Simulation summary

crystal, space group, method, calculated band gap [eV]
NbV2Pd9, I4/mmm, r²SCAN, 0.00